{"formula": "orthorhombic Ca2Pd", "sg": "Pnma", "case": "wavelength: 300, thickness: 10", "xc": "r2SCAN, for the best-conducting or the mean polarisation", "energy of the lowest plasmon for the best-conducting or the mean polarisation [eV]": 9.14}
{"formula": "orthorhombic LiLuNi2B8", "sg": "Amm2", "xc": "DFT (r2SCAN)", "volume [Å³ per atom]": 9}